DFT results

With rev-vdW-DF2, we obtain for AlH3(N(CH3)3) adsorbed on Mo(110) precovered with 2.9 (CH3)3CN per nm² (1.75 nm² cell) (remark: it may split as it lands) a nearest-neighbour Al_ads–Mo_surf distance of 2.58 Å, a nearest-neighbour H_ads–Mo_surf distance of 1.84 Å, a length of the Al–N bond in the adsorbed state of 2.09 Å, a largest C-N bond length inside the adsorbate of 1.49 Å and a largest Al-H bond length inside the adsorbate of 1.80 Å.